First-principles data

We ran harmonic transition-state theory on r2SCAN+rVV10//rev-vdW-DF2 on AlI₃* → AlI₂* + I* on the Al-terminated Ni₂Al₃(101̄1) surface (remark: the same calculation in rev-vdW-DF2 missed its lab check on barriers; it probably has a faster way to split) and found that its decadic logarithm of the forward rate coefficient in s⁻¹ at 200 °C is 9.4, its decadic logarithm of the forward rate coefficient in s⁻¹ at 300 °C is 10.0, its decadic logarithm of the forward rate coefficient in s⁻¹ at 400 °C is 10.4, its lg(k_rev/s⁻¹) at 300 °C, site-normalised, unit coverages is 9.4 and its log10 of the reaction probability per gas-surface collision at 300 °C is 0.0.

We ran harmonic transition-state theory on RPBE//rev-vdW-DF2 on CC(O)CCHO* dissociation to CC(O)CCO* + H* at the (100) surface of iridium and found that its decadic logarithm of the forward rate coefficient in s⁻¹ at 200 °C is 4.8, its decadic logarithm of the forward rate coefficient in s⁻¹ at 300 °C is 6.4, its decadic logarithm of the forward rate coefficient in s⁻¹ at 400 °C is 7.5 and its lg(k_rev/s⁻¹) at 300 °C, site-normalised, unit coverages is 3.3.

When the reaction BOC(CH3)(CHC(CH3)(O))* → acac* + B* on Mo(111) (acac: acetylacetonate) is calculated with harmonic transition-state theory on r2SCAN+rVV10//rev-vdW-DF2 (remark: the same calculation in rev-vdW-DF2 missed its lab check on barriers), the decadic logarithm of the forward rate coefficient in s⁻¹ at 200 °C is 3.3, the decadic logarithm of the forward rate coefficient in s⁻¹ at 300 °C is 5.0, the decadic logarithm of the forward rate coefficient in s⁻¹ at 400 °C is 6.1 and the lg(k_rev/s⁻¹) at 300 °C, site-normalised, unit coverages is 2.2.

We ran harmonic transition-state theory on r2SCAN+rVV10//rev-vdW-DF2 on the reaction iPr-amd* → CH3CH(CH3)NCCH3* + CH3CH(CH3)N* on Al/Cu-terminated θ-CuAl2(101) (iPr-amd: N,N'-diisopropylacetamidinate) (remark: the same calculation in rev-vdW-DF2 missed its lab check on barriers) and found that its decadic logarithm of the forward rate coefficient in s⁻¹ at 200 °C is -2.0, its decadic logarithm of the forward rate coefficient in s⁻¹ at 300 °C is 0.4, its decadic logarithm of the forward rate coefficient in s⁻¹ at 400 °C is 2.1 and its lg(k_rev/s⁻¹) at 300 °C, site-normalised, unit coverages is -4.2.

When the reaction Al(CH3CH(CH2)CH3)3* → Al(CH3CH(CH2)CH3)2* + CH3CH(CH2)CH3* on Al/Sc-terminated Al3Sc(111) precovered with 2.5 (Cp) per nm² (2.03 nm² cell) is calculated with harmonic transition-state theory on rev-vdW-DF2 (remark: this method missed its lab check on clean surfaces' barriers; the surface itself rearranges; may be too fast, as any rise to the separated fragments isn't counted), the decadic logarithm of the forward rate coefficient in s⁻¹ at 200 °C is 1.0, the decadic logarithm of the forward rate coefficient in s⁻¹ at 300 °C is 2.7 and the decadic logarithm of the forward rate coefficient in s⁻¹ at 400 °C is 4.0.

We ran harmonic transition-state theory on optB88-vdW//rev-vdW-DF2 on CH₃C(C)NH₂* dissociation to CH₃C(C)NH* + H* at the (111) surface of platinum (remark: the same calculation in rev-vdW-DF2 missed its lab check on barriers) and found that its decadic logarithm of the forward rate coefficient in s⁻¹ at 200 °C is 3.7, its decadic logarithm of the forward rate coefficient in s⁻¹ at 300 °C is 5.4, its decadic logarithm of the forward rate coefficient in s⁻¹ at 400 °C is 6.6 and its lg(k_rev/s⁻¹) at 300 °C, site-normalised, unit coverages is 10.0.

We ran harmonic transition-state theory on rev-vdW-DF2 on the reaction CH3OH* → CH3* + OH* on Rh(111) precovered with 1.3 acac per nm² (1.57 nm² cell, acac: acetylacetonate) (remark: this method missed its lab check on clean surfaces' barriers) and found that its decadic logarithm of the forward rate coefficient in s⁻¹ at 200 °C is -6.5, its decadic logarithm of the forward rate coefficient in s⁻¹ at 300 °C is -3.0, its decadic logarithm of the forward rate coefficient in s⁻¹ at 400 °C is -0.6, its lg(k_rev/s⁻¹) at 300 °C, site-normalised, unit coverages is -5.0 and its log10 γ (reaction probability per gas-phase collision with the surface, no blocking by the layer, 300 °C) is -13.0.

We ran harmonic transition-state theory on optB88-vdW//rev-vdW-DF2 on AlI₃* dissociating to AlI₂* + I* on Al/Ni-terminated NiAl(110) at 1.2 iPr-dad/nm² (1.64 nm² cell, iPr-dad: 1,4-diisopropyl-1,4-diazabutadiene) (remark: the same calculation in rev-vdW-DF2 missed its lab check on clean surfaces' barriers; an adsorbed state may be short-lived; an earlier saddle may be higher; may be too fast, as any rise to the separated fragments isn't counted) and found that its decadic logarithm of the forward rate coefficient in s⁻¹ at 200 °C is 10.6, its decadic logarithm of the forward rate coefficient in s⁻¹ at 300 °C is 10.9 and its decadic logarithm of the forward rate coefficient in s⁻¹ at 400 °C is 11.1.